Simulation summary

HSE06 hybrid DFT run on TlYbBr3 in Pm-3m, on the lattice of CsYbBr3 finished: bulk elastic modulus = 20 GPa
MACE-MPA-0 (machine-learned potential) run on RuPtAl in Cmcm finished: bulk elastic modulus = 226 GPa
PET-OMAD-S+D3(BJ) (machine-learned potential) run on rhombohedral ordered In0.25Ga0.75S in R3m, rhombohedral finished: bulk elastic modulus = 41 GPa
DFT (PBEsol) run on trigonal RbNaPb2P2 in P3m1, trigonal finished: bulk elastic modulus = 25 GPa